{"compound": "decomposition of surface-bound CH3CH2I to surface-bound C2H5 and I on Mo(110) with 1.7 coadsorbed C6H6 per nm²", "system": "slab cell with a surface area of 1.75 nm²", "method": "harmonic transition-state theory on r2SCAN+rVV10//rev-vdW-DF2", "remark": "the same calculation in rev-vdW-DF2 missed its lab check on clean surfaces' barriers; further bonds break past the saddle", "log10 kf(200 °C) in s⁻¹": 13.0, "log10 kf(300 °C) in s⁻¹": 13.1, "log10 kf(400 °C) in s⁻¹": 13.0, "log10 of the backward rate constant in site⁻¹ s⁻¹ at 300 °C and unit coverages": -6.3}
{"compound": "reaction Ir(hfac)(CO)2* → Ir(CF3C(O)CC(CF3)O)(CO)2* + H* on Ir(111) precovered with 15.5 Zn per nm²", "system": "1.61 nm² cell, hfac: hexafluoroacetylacetonate", "method": "harmonic transition-state theory on RPBE//rev-vdW-DF2", "remark": "may be too fast, as any rise to the separated fragments isn't counted; the reactant is unbound in this method, so this means little", "log10 kf(200 °C) in s⁻¹": -8.6, "log10 kf(300 °C) in s⁻¹": -4.6, "log10 kf(400 °C) in s⁻¹": -1.8}
{"compound": "reaction Ru(Me-amd)2(CO)2* → Ru(Me-amd)(CO)2* + Me-amd* on Ru(0001) precovered with 1.3 Me-amd per nm²", "system": "1.59 nm² cell, Me-amd: N,N'-dimethylacetamidinate", "method": "harmonic transition-state theory on r2SCAN+rVV10//rev-vdW-DF2", "remark": "the same calculation in rev-vdW-DF2 missed its lab check on clean surfaces' barriers; the search may have missed a lower arrangement of the layer; may be too fast, as any rise to the separated fragments isn't counted", "log10 kf(200 °C) in s⁻¹": 9.0, "log10 kf(300 °C) in s⁻¹": 9.7, "log10 kf(400 °C) in s⁻¹": 10.2, "log10 of the reactive uptake coefficient at 300 °C, excluding site blocking by the layer": 0.0}
{"compound": "reaction Al(Me-amd)I* → Al(Me-amd)* + I* on Al-terminated Ni2Al3(10-11)", "system": "Me-amd: N,N'-dimethylacetamidinate", "method": "harmonic transition-state theory on r2SCAN+rVV10//rev-vdW-DF2", "remark": "the same calculation in rev-vdW-DF2 missed its lab check on barriers", "log10 kf(200 °C) in s⁻¹": 7.2, "log10 kf(300 °C) in s⁻¹": 8.1, "log10 kf(400 °C) in s⁻¹": 8.8, "log10 of the backward rate constant in site⁻¹ s⁻¹ at 300 °C and unit coverages": 8.2}
{"compound": "surface step AlI2* + CuCl* → AlClI2* + Cu* on the Al/Cu-terminated (101) surface of θ-CuAl2", "method": "harmonic transition-state theory on RPBE//rev-vdW-DF2", "remark": "the saddle is only one stage's, and another may be higher; DFT didn't follow the whole path", "lg(kf/s⁻¹) at 200 °C, site-normalised, unit coverages": 10.6, "lg(kf/s⁻¹) at 300 °C, site-normalised, unit coverages": 10.9, "lg(kf/s⁻¹) at 400 °C, site-normalised, unit coverages": 11.2, "log10 of the backward rate constant in site⁻¹ s⁻¹ at 300 °C and unit coverages": 8.7}
{"compound": "*CH3O → *CH3 + *O on the Hf/N-terminated HfN(100) facet", "method": "harmonic transition-state theory on rev-vdW-DF2", "remark": "this method missed its lab check on barriers", "log10 kf(200 °C) in s⁻¹": -8.1, "log10 kf(300 °C) in s⁻¹": -4.5, "log10 kf(400 °C) in s⁻¹": -2.0, "log10 of the backward rate constant in site⁻¹ s⁻¹ at 300 °C and unit coverages": -9.2}
{"compound": "reaction Ni(CH2CHCH2)2* → Ni(CH2CHCH2)* + CH2CHCH2* on Ni/Si-terminated NiSi(111) precovered with 5.2 CH3 per nm²", "system": "slab cell with a surface area of 1.16 nm²", "method": "harmonic transition-state theory on rev-vdW-DF2", "remark": "this method missed its lab check on clean surfaces' barriers; the saddle has no imaginary mode on a rigid slab; the surface itself rearranges; the layer rearranges into a higher form than its reference, and a lower one may exist; getting through the layer probably has a higher barrier; the saddle is mainly another motion than the bond's breaking; may be too fast, as any rise to the separated fragments isn't counted", "log10 kf(200 °C) in s⁻¹": 5.0, "log10 kf(300 °C) in s⁻¹": 5.7, "log10 kf(400 °C) in s⁻¹": 6.2, "log10 of the reactive uptake coefficient at 300 °C, excluding site blocking by the layer": -7.0}
{"compound": "dissociation of cyclo[CH2CH2CH2CHCH2CH2CHCH]* into COD* and H* on the Pt(111) surface", "system": "cod: 1,5-cyclooctadiene", "method": "harmonic transition-state theory on RPBE//rev-vdW-DF2", "log10 kf(200 °C) in s⁻¹": 4.9, "log10 kf(300 °C) in s⁻¹": 6.5, "log10 kf(400 °C) in s⁻¹": 7.6, "log10 of the backward rate constant in site⁻¹ s⁻¹ at 300 °C and unit coverages": 6.2}
{"compound": "the reaction Ta(CH3O)4* → Ta(CH3O)3* + CH3O* on N-terminated ε-TaN(10-11)", "method": "harmonic transition-state theory on r2SCAN+rVV10//rev-vdW-DF2", "remark": "the same calculation in rev-vdW-DF2 missed its lab check on barriers", "log10 kf(200 °C) in s⁻¹": 6.9, "log10 kf(300 °C) in s⁻¹": 8.2, "log10 kf(400 °C) in s⁻¹": 9.1, "log10 of the backward rate constant in site⁻¹ s⁻¹ at 300 °C and unit coverages": 5.1}
{"compound": "surface reaction cyclo[CH2CH2CHCHCH](ads) → CpH(ads) + H(ads) on Rh(100)", "method": "harmonic transition-state theory on RPBE//rev-vdW-DF2", "log10 kf(200 °C) in s⁻¹": 9.9, "log10 kf(300 °C) in s⁻¹": 10.4, "log10 kf(400 °C) in s⁻¹": 10.7, "log10 of the backward rate constant in site⁻¹ s⁻¹ at 300 °C and unit coverages": 6.5}
{"compound": "reaction AlH2(N(CH3)2)* → AlH(N(CH3)2)* + H* on Al/Cu-terminated η2-CuAl(001) (axes b < c < a)", "method": "harmonic transition-state theory on optB88-vdW//rev-vdW-DF2", "remark": "the same calculation in rev-vdW-DF2 missed its lab check on barriers", "log10 kf(200 °C) in s⁻¹": 5.4, "log10 kf(300 °C) in s⁻¹": 6.7, "log10 kf(400 °C) in s⁻¹": 7.6, "log10 of the backward rate constant in site⁻¹ s⁻¹ at 300 °C and unit coverages": 7.2, "reactive sticking coefficient at 300 °C (log10)": 0.0}
{"compound": "reaction Ni(dmap)2* → Ni(dmap)* + dmap* on Al/Ni-terminated NiAl(110) precovered with 11.0 H per nm²", "system": "1.64 nm² cell, dmap: 1-dimethylamino-2-propoxide", "method": "harmonic transition-state theory on r2SCAN+rVV10//rev-vdW-DF2", "remark": "the same calculation in rev-vdW-DF2 missed its lab check on clean surfaces' barriers; the barrier may be far too high, as the path may not begin at the reactant's lowest pose; the saddle has no imaginary mode on a rigid slab; the surface itself rearranges; a lower path may have been missed; DFT didn't follow the whole path; may be too fast, as any rise to the separated fragments isn't counted", "log10 kf(200 °C) in s⁻¹": -0.2, "log10 kf(300 °C) in s⁻¹": 2.1, "log10 kf(400 °C) in s⁻¹": 3.7}
{"compound": "reaction ZrBr4* + Al* → ZrBr3* + AlBr* on Al-terminated D023-ZrAl3(110)", "method": "harmonic transition-state theory on RPBE//rev-vdW-DF2", "remark": "the saddle is only one stage's, and another may be higher; the barrier may be too low, as DFT didn't follow the whole path; DFT didn't follow the whole path", "lg(kf/s⁻¹) at 200 °C, site-normalised, unit coverages": 3.8, "lg(kf/s⁻¹) at 300 °C, site-normalised, unit coverages": 5.4, "lg(kf/s⁻¹) at 400 °C, site-normalised, unit coverages": 6.5, "log10 of the backward rate constant in site⁻¹ s⁻¹ at 300 °C and unit coverages": 8.9}
{"compound": "reaction Ru(acac)3* → Ru(CH3C(O)CC(CH3)O)(acac)2* + H* on Al-terminated RuAl(100) precovered with 14.9 Al per nm²", "system": "1.61 nm² cell, acac: acetylacetonate", "method": "harmonic transition-state theory on optB88-vdW//rev-vdW-DF2", "remark": "the same calculation in rev-vdW-DF2 missed its lab check on clean surfaces' barriers; the barrier may be far too high, as the path may not begin at the reactant's lowest pose; the layer is metastable; the barrier may be too low, as DFT didn't follow the whole path; may be too fast, as any rise to the separated fragments isn't counted", "log10 kf(200 °C) in s⁻¹": -4.9, "log10 kf(300 °C) in s⁻¹": -1.6, "log10 kf(400 °C) in s⁻¹": 0.8, "reactive sticking coefficient at 300 °C (log10)": 0.0}
{"compound": "SiH2Cl2* → SiH2Cl* + Cl* on Si-terminated C54-TiSi2(111) with preadsorbed C6H6 at 1.7 nm⁻²", "system": "slab cell with a surface area of 1.82 nm²", "method": "harmonic transition-state theory on r2SCAN+rVV10//rev-vdW-DF2", "remark": "the same calculation in rev-vdW-DF2 missed its lab check on clean surfaces' barriers; it may split as it lands; the saddle has no imaginary mode on a rigid slab", "log10 kf(200 °C) in s⁻¹": 9.1, "log10 kf(300 °C) in s⁻¹": 9.8, "log10 kf(400 °C) in s⁻¹": 10.3}
{"compound": "SiH3Cl* → SiH3* + Cl* on Co/Si-terminated CoSi(100) with 3.4 preadsorbed CO per nm²", "system": "slab cell with a surface area of 1.17 nm²", "method": "harmonic transition-state theory on RPBE//rev-vdW-DF2", "remark": "it may split as it lands; the barrier may be too high, as the path starts above the reactants' lowest state", "log10 kf(200 °C) in s⁻¹": 6.7, "log10 kf(300 °C) in s⁻¹": 7.7, "log10 kf(400 °C) in s⁻¹": 8.5}
{"compound": "the reaction SiIOH* → OH* + SiI* on Si-terminated tetragonal MoSi2(112)", "method": "harmonic transition-state theory on r2SCAN+rVV10//rev-vdW-DF2", "remark": "the same calculation in rev-vdW-DF2 missed its lab check on barriers", "log10 kf(200 °C) in s⁻¹": 7.6, "log10 kf(300 °C) in s⁻¹": 8.5, "log10 kf(400 °C) in s⁻¹": 9.0}